- CuIrBa (No. 12), (100) face, 15.9 Å thin film: r2SCAN+SOC calculated band gap 0.0 eV
- LaCoGe2, (001) film, about 8 Å thick, with Cu for the outermost Co: DFT-LDA calculated band gap 0.0 eV
- Fe<sub>5</sub>Si (No. 65), (010) face, 5.9 Å thin film: N12 calculated band gap 0.0 eV
- Au<sub>3</sub>Ag<sub>9</sub>Pd<sub>2</sub>Mg<sub>2</sub> (No. 38): GGA-PBEsol calculated band gap 0.0 eV
- BeAg2I4 (I-42m), (101) surface, 16.7 Å film: HSE calculated band gap 3.8 eV
- ZnZrHfMg (No. 99), (110) face, 8.7 Å thin film: HSE calculated band gap 0.0 eV
- NaLuO2 (R-3m), (10-10) surface, 5.7 Å film: HLE16 (remark: doubtful) calculated band gap 0.0 eV
- Ni<sub>2</sub>PdP (No. 63), (001) face, 13.0 Å thin film: HSE calculated band gap 0.0 eV
- orthorhombic BeSiN<sub>2</sub> (No. 33), (100) face, 10.0 Å thin film: WC calculated band gap 2.5 eV
- InPt<sub>2</sub>Ca<sub>2</sub> (No. 15), (100) face, 4.8 Å thin film: r²SCAN calculated band gap 0.0 eV
- K<sub>2</sub>H<sub>2</sub>SSe (No. 2): PBEsol+SOC calculated band gap 2.8 eV
- BeSiSb2 (I-42d), (110) surface, 10.2 Å film: r²SCAN calculated band gap 0.2 eV
- BaSiTe<sub>3</sub> (No. 2): SCAN calculated band gap 1.4 eV
- Rh<sub>2</sub>V<sub>3</sub>Ta<sub>3</sub> (No. 155), (10-10) face, 6.0 Å thin film: GGA-PBEsol calculated band gap 0.0 eV
- CuPtIr<sub>4</sub> (No. 38): HSE calculated band gap 0.0 eV
- NH<sub>4</sub>At (No. 215), (110) face, 12.3 Å thin film: HSE calculated band gap 3.2 eV